Calculated properties

r2SCAN+U predicts that CuMn2F6 (space group P21/c) has a formation energy of -2.56 eV per atom.
r2SCAN+U gives LiNiMnO4 (space group Imma) a magnetic moment of 0.00 μB per atom.
PBE predicts that Gd7Pd3 (space group P63mc) has a largest local moment of 7.17 μ_B, a Js of 2.22 T, a spin polarization ratio at the Fermi energy (absolute value) of 17 % and an energy of the lowest non-ferromagnetic order relative to the ferromagnetic state of 0.0 meV per magnetic atom.
PBEsol+DMFT at 600 K, paramagnetic predicts that FeRuO4 (space group I41md) (double counting: following, kelvin: 600) has a DMFT band gap in the paramagnetic phase of 0.0 eV, a largest dynamically screened local magnetic moment along a single axis in the paramagnetic phase (DMFT) of 4.3 μ_B and a largest equal-time local moment along one axis in DMFT of 4.40 μ_B.
r2SCAN with spin-orbit coupling predicts that MoSI (space group F-43m) has a r²SCAN valence-band split-off gap Δso of 0.020 eV, a r2SCAN spin splitting at the valence band maximum of 0.000 meV, a r2SCAN spin splitting at the conduction band minimum of 0.000 meV, a CBM Rashba splitting parameter calculated with r²SCAN of 0.04 eV Å and a valley splitting at the valence band maximum (r2SCAN) of 0.000 meV.
HSE06 gives MnFe2Se4 (space group I-42m) a computed lowest direct bandgap of 1.69 eV.
r²SCAN gives HfOCl2F (space group P42/mmc) a magnetic moment of 0.20 μB per atom.
PBE gives Gd2Mg2PdAg3 (space group Pn-3m) an average volume per atom of 21.5 Å3/atom.
PBE gives Mn3RhN (space group P-4m2) a magnetic moment of 0.00 μB per atom.
diffusion Monte Carlo on cohesion (with LDA's fixed nodes) gives MgBe3C2 (space group P4/nmm) a cohesive energy E_coh from diffusion quantum Monte Carlo of 4.56 eV per atom.
PBE gives VP2O7 (space group P-1) a magnetic moment of 0.10 μB per atom.
r²SCAN gives Li2AgF6 (space group P42/mnm) a computed lowest direct bandgap of 0.68 eV.
PBE gives CeW4B4 (space group P42/n) a mass density of 12.30 g cm⁻³, an energy relative to competing phases of 121 meV atom⁻¹, an atomization energy per atom of 7.25 eV per atom and a total DOS at the Fermi energy of 0.38 per eV per atom.
r2SCANh gives LaTiN2F (space group Imm2) a formation energy of -2.29 eV per atom.
r²SCAN gives SrIn2Te2Cl2 (space group P3m1) a clamped-ion permittivity ε∞ computed with the r2SCAN functional of 5.54.
r2SCAN+rVV10 predicts that Ca2AsN3 (space group C2/m) has a mass density of 4.48 g cm⁻³, an energy relative to competing phases of 391 meV atom⁻¹ and an atomization energy per atom of 4.13 eV per atom.